formula & theory & result \\
\hline
I4/mmm Th2N2Te(102) on F-43m GaAs(100), fit 4 & r2SCAN+rVV10 & work of separation per unit area 0.821 J/m^2; shortest distance across the interface 1.92 Å; interface dipole potential -1.57 eV \\
Cu$_{2}$HgSiTe$_{4}$(110) [I-42m]/GeSe(100) [Pnma] junction & r2SCAN+rVV10 & work of separation per unit area 0.368 J/m^2; shortest distance across the interface 2.34 Å; interface dipole potential 0.420 eV \\
SnO(001) [P4/nmm]/Sr$_{3}$Ti$_{2}$O$_{7}$(001) [I4/mmm] junction & r2SCAN+rVV10 & work of separation per unit area 0.356 J/m^2; shortest distance across the interface 3.58 Å; interface dipole potential 0.137 eV \\
RbPrSe$_{2}$(0001) [R-3m]/RbLaO$_{2}$(0001) [R-3m] junction & r2SCAN+rVV10 & work of separation per unit area 0.955 J/m^2; shortest distance across the interface 2.68 Å; interface dipole potential 0.358 eV \\
Li$_{3}$NbO$_{4}$(110) [I-43m]/TiO$_{2}$(101) [P4$_{2}$/mnm] junction & r2SCAN+rVV10 & work of separation per unit area 1.14 J/m^2; shortest distance across the interface 1.77 Å; interface dipole potential -0.902 eV \\
Mg(0001) [P6$_{3}$/mmc]/PdGe(011) [Pnma] junction & r2SCAN+rVV10 & work of separation per unit area 1.73 J/m^2; shortest distance across the interface 2.56 Å; Φ(film) − Φ(substrate) -0.873 eV \\
I-42d CdGeAs2(100) on C2/m Ga2O3(100) & r2SCAN+rVV10 & work of separation per unit area 0.562 J/m^2; shortest distance across the interface 1.93 Å; interface dipole potential 0.282 eV \\
Cr$_{2}$O$_{3}$(01-12) [R-3c]/SiC(110) [F-43m] junction & r2SCAN+rVV10 & work of separation per unit area 2.03 J/m^2; shortest distance across the interface 1.47 Å; interface dipole potential -1.43 eV \\